Computed values

Task: estimate the r2SCAN result for N-doped SiGe (F-43m, 8.7×10²⁰ cm⁻³, 3.7% of Ge sites substituted) (ordered alloy, periodic array of neutral dopants, at the undoped r2SCAN lattice, site symmetry 3m, no spin-orbit coupling) (remark: not checked against measurements; another form is close in energy, and other methods may prefer it).
Answer: shift of the valence band maximum on doping, referenced to the host atomic cores -0.057 eV, spectral weight P_Km(k) of the valence band edge state 85 %, N contribution to the valence band maximum 1.4 %, valence band edge spin splitting (minority minus majority) 0.011 eV, CBM shift upon doping, with host-core alignment -0.073 eV and unfolded spectral weight of the conduction band minimum 53 %

Task: estimate the LAK on r2SCAN geometries result for cubic SiC (3C, F-43m) doped with 7.6×10²⁰ cm⁻³ Al (1.56% of the C sites) (periodic array of neutral dopants, at the undoped r2SCAN lattice, no spin-orbit coupling) (remark: not checked against measurements).
Answer: shift of the valence band maximum on doping, referenced to the host atomic cores -0.112 eV, spectral weight P_Km(k) of the valence band edge state 85 %, Al contribution to the valence band maximum 0.5 %, valence band edge spin splitting (minority minus majority) 0.011 eV, CBM shift upon doping, with host-core alignment -0.007 eV and unfolded spectral weight of the conduction band minimum 98 %

Q: What does LAK on r2SCAN geometries give for C-doped InP (F-43m, 6.1×10²⁰ cm⁻³, 3.12% of In sites substituted) (periodic array of neutral dopants, at the undoped r2SCAN+rVV10 lattice, site symmetry 3m, no spin-orbit coupling) (remark: not checked against measurements; another form is close in energy, and other methods may prefer it)?
A: The shift of the valence band maximum on doping, referenced to the host atomic cores is 0.045 eV, the spectral weight P_Km(k) of the valence band edge state is 78 %, the C contribution to the valence band maximum is 2.6 % and the valence band edge spin splitting (minority minus majority) is -0.070 eV.

Task: estimate the TASK on r2SCAN geometries result for In₂O₃ (cubic, Ia-3) with a substitutional Al content of 4.8×10²⁰/cm³ (1.56% of In lattice sites) (periodic array of neutral dopants, site beside 6 O, at the undoped r2SCAN lattice, site symmetry -3, no spin-orbit coupling) (remark: not checked against measurements; another form is close in energy, and other methods may prefer it).
Answer: shift of the valence band maximum on doping, referenced to the host atomic cores 0.012 eV, spectral weight P_Km(k) of the valence band edge state 97 %, Al contribution to the valence band maximum 0.0 %, CBM shift upon doping, with host-core alignment 0.012 eV, unfolded spectral weight of the conduction band minimum 100 % and CBM weight on Al 0.3 %

Q: What does HSE06 on r2SCAN geometries give for rhombohedral InGaZnO₄ (R3m) with Al substituting for 11.1% of the Zn (1.4×10²¹ dopants per cm³) (crystal with Ga and Zn in separate layers, periodic array of neutral dopants, at the undoped r2SCAN lattice, no spin-orbit coupling) (remark: not checked against measurements)?
A: The shift of the valence band maximum on doping, referenced to the host atomic cores is -0.127 eV, the spectral weight P_Km(k) of the valence band edge state is 72 %, the Al contribution to the valence band maximum is 0.1 %, the CBM shift upon doping, with host-core alignment is -0.182 eV, the unfolded spectral weight of the conduction band minimum is 100 % and the CBM weight on Al is 0.7 %.

Q: What does LAK on r2SCAN geometries give for diamond-structure Ge (Fd-3m) in which Sn replaces 1.56% of the atoms (N_Sn = 6.8×10²⁰ cm⁻³) (periodic array of neutral dopants, at the undoped r2SCAN lattice, no spin-orbit coupling, conduction band edge taken at L) (remark: not checked against measurements)?
A: The shift of the valence band maximum on doping, referenced to the host atomic cores is 0.022 eV, the spectral weight P_Km(k) of the valence band edge state is 99 %, the Sn contribution to the valence band maximum is 2.6 %, the CBM shift upon doping, with host-core alignment is 0.017 eV, the unfolded spectral weight of the conduction band minimum is 98 % and the CBM weight on Sn is 0.7 %.

Q: What does r2SCAN give for 3C-SiC (F-43m) with Sn on 3.12% of the Si sites (1.5×10²¹ cm⁻³) (periodic array of neutral dopants, at the undoped r2SCAN lattice, no spin-orbit coupling) (remark: not checked against measurements)?
A: The shift of the valence band maximum on doping, referenced to the host atomic cores is 0.019 eV, the spectral weight P_Km(k) of the valence band edge state is 94 %, the Sn contribution to the valence band maximum is 3.0 %, the CBM shift upon doping, with host-core alignment is 0.017 eV, the unfolded spectral weight of the conduction band minimum is 98 % and the CBM weight on Sn is 4.2 %.

Q: What does LAK on r2SCAN geometries give for ZnO (space group P63mc) doped with 2.6×10²¹ cm⁻³ Br (6.25% of the O sublattice) (periodic array of neutral dopants, at the undoped r2SCAN lattice, no spin-orbit coupling) (remark: not checked against measurements)?
A: The shift of the valence band maximum on doping, referenced to the host atomic cores is 0.009 eV, the spectral weight P_Km(k) of the valence band edge state is 80 %, the Br contribution to the valence band maximum is 0.6 %, the CBM shift upon doping, with host-core alignment is -0.003 eV, the unfolded spectral weight of the conduction band minimum is 92 % and the CBM weight on Br is 1.6 %.

Task: estimate the TASK on r2SCAN+rVV10 geometries result for 2H-WSe₂ (P63/mmc) doped on the Se site to As/(As + Se) = 6.25% (2.0×10²¹ cm⁻³) (bulk layered crystal, periodic array of neutral dopants, at the undoped r2SCAN+rVV10 lattice, no spin-orbit coupling) (remark: not checked against measurements).
Answer: shift of the valence band maximum on doping, referenced to the host atomic cores 0.240 eV, spectral weight P_Km(k) of the valence band edge state 88 %, As contribution to the valence band maximum 8.1 %, CBM shift upon doping, with host-core alignment 0.061 eV, unfolded spectral weight of the conduction band minimum 95 % and CBM weight on As 0.5 %

Task: estimate the LAK on r2SCAN geometries result for O-doped GaAs (F-43m, 3.4×10²⁰ cm⁻³, 1.56% of As sites substituted) (periodic array of neutral dopants, at the undoped r2SCAN lattice, no spin-orbit coupling) (remark: not checked against measurements).
Answer: shift of the valence band maximum on doping, referenced to the host atomic cores -0.033 eV, spectral weight P_Km(k) of the valence band edge state 96 % and O contribution to the valence band maximum 0.4 %

Q: What does TASK on r2SCAN geometries give for SiGe (F-43m) with In on 3.7% of the Si sites (8.7×10²⁰ cm⁻³) (ordered alloy, periodic array of neutral dopants, at the undoped r2SCAN lattice, no spin-orbit coupling) (remark: not checked against measurements)?
A: The shift of the valence band maximum on doping, referenced to the host atomic cores is 0.258 eV, the spectral weight P_Km(k) of the valence band edge state is 81 %, the In contribution to the valence band maximum is 7.9 %, the CBM shift upon doping, with host-core alignment is 0.057 eV, the unfolded spectral weight of the conduction band minimum is 97 % and the CBM weight on In is 1.1 %.

Q: What does r2SCAN give for heavily Sb-doped 4H-SiC (P6_3mc) with 2.08% substitution on the Si sublattice (1.0×10²¹ cm⁻³) (periodic array of neutral dopants, site beside 4 C (hexagonal), at the undoped r2SCAN lattice, site symmetry 3m, no spin-orbit coupling) (remark: not checked against measurements; another form is close in energy, and other methods may prefer it)?
A: The shift of the valence band maximum on doping, referenced to the host atomic cores is -0.041 eV, the spectral weight P_Km(k) of the valence band edge state is 99 %, the Sb contribution to the valence band maximum is 0.7 %, the CBM shift upon doping, with host-core alignment is -0.068 eV, the unfolded spectral weight of the conduction band minimum is 99 % and the CBM weight on Sb is 7.6 %.

Task: estimate the TASK on r2SCAN geometries result for Be-doped InP (F-43m, 3.1×10²⁰ cm⁻³, 1.56% of In sites substituted) (periodic array of neutral dopants, at the undoped r2SCAN+rVV10 lattice, no spin-orbit coupling) (remark: not checked against measurements).
Answer: shift of the valence band maximum on doping, referenced to the host atomic cores 0.024 eV, spectral weight P_Km(k) of the valence band edge state 99 %, Be contribution to the valence band maximum 0.2 %, CBM shift upon doping, with host-core alignment 0.021 eV, unfolded spectral weight of the conduction band minimum 100 % and CBM weight on Be 0.3 %

Q: What does LAK on r2SCAN geometries give for bulk GaAs (F-43m) in which Si substitutes for 6.25% of the As (N_Si = 1.4×10²¹ cm⁻³) (periodic array of neutral dopants, at the undoped r2SCAN lattice, no spin-orbit coupling) (remark: not checked against measurements)?
A: The shift of the valence band maximum on doping, referenced to the host atomic cores is 0.182 eV, the spectral weight P_Km(k) of the valence band edge state is 95 %, the Si contribution to the valence band maximum is 6.2 %, the CBM shift upon doping, with host-core alignment is 0.183 eV, the unfolded spectral weight of the conduction band minimum is 95 % and the CBM weight on Si is 1.7 %.

Task: estimate the r2SCAN result for GaN (space group P63mc) doped with 2.7×10²¹ cm⁻³ Ge (6.25% of the Ga sublattice) (periodic array of neutral dopants, at the undoped r2SCAN lattice, no spin-orbit coupling) (remark: not checked against measurements).
Answer: shift of the valence band maximum on doping, referenced to the host atomic cores -0.075 eV, spectral weight P_Km(k) of the valence band edge state 92 %, Ge contribution to the valence band maximum 0.3 %, CBM shift upon doping, with host-core alignment -0.265 eV, unfolded spectral weight of the conduction band minimum 95 % and CBM weight on Ge 6.9 %

Task: estimate the HSE06 on r2SCAN geometries result for SnO₂ (P42/mnm) at a substitutional Ta doping level of 8.6×10²⁰/cm³ (3.12% of Sn positions) (periodic array of neutral dopants, at the undoped r2SCAN lattice, no spin-orbit coupling) (remark: not checked against measurements).
Answer: shift of the valence band maximum on doping, referenced to the host atomic cores -0.031 eV, spectral weight P_Km(k) of the valence band edge state 99 %, Ta contribution to the valence band maximum 0.0 %, CBM shift upon doping, with host-core alignment -0.028 eV, unfolded spectral weight of the conduction band minimum 98 % and CBM weight on Ta 0.7 %